{"formula": "interstitial H near the interface of amorphous ZrO2 on amorphous Al2O3", "case": "5.8 Å into the amorphous ZrO2 from interface 2, bonded to 1 O at charge +1, bonded to 2 Zr at charge -1", "xc": "HISS", "remark": "one site in one model; shallow levels aren't counted", "lowest-formation-energy charge state with the Fermi level at the valence band edge of amorphous ZrO2 [e]": 1, "q(E_F = E_CBM), a-ZrO2 [e]": -1}